Calculated properties

Compound  Space group  Case  Theory  Electron work function [eV]
CePdAl$_3$  I4mm  (100) face, 4.3-Å-thick slab  HSE06  4.15
Zr2Co2Sn  Cmmm  (110) surface, 7.4 Å film  HSE06  3.46